Crystal, System, Theory, Remark, E(Mg_Cu + V_Cu pair) − E(most stable Mg state there) [eV], Energy penalty for Mg as an interstitial or interstitialcy relative to its most stable state there [eV]
"Mg transport along the coincidence interface of Cu(111) with α-Al₂O₃(0001), Al-terminated", "periodic interface cell with 13:4 surface cells, 13.9° between the lattices, Al₂O₃ strain -4.2% × -4.2%", r²SCAN, "this method missed its lab check; an idealized interface; metastable, as the host can rebuild around the defect; the cell's two interfaces act on each other across the thin layer", 0.12, 0.69